Calculated properties

tetragonal Ag8 Rh1 (space group I4/mmm, no. 139) by LDA -> DOS within ~0.4 eV of E_F 0.471 states/eV per atom
tetragonal ordered Hf0.5Zr0.5In0.5Al0.5 (space group P4mm, no. 99), neutral hafnium self-interstitial, 32-atom host supercell by PBEsol -> DOS within ~0.4 eV of E_F 0.674 states/eV per atom
Fe5Sb3As (space group Imm2) by r2SCAN -> DOS within ~0.4 eV of E_F 0.705 states/eV per atom, spin polarization around the Fermi energy -38.60 %, largest atomic spin magnetic moment 2.832 Bohr magnetons, mixing enthalpy with respect to Imm2 Fe5Sb4 and Imm2 Fe5As4 22.63 meV/atom
hexagonal Al3 Au7 (space group P63mc, no. 186), indium incorporated on the aluminum sublattice, on 1 of 12 sublattice sites by LDA -> DOS within ~0.4 eV of E_F 0.281 states/eV per atom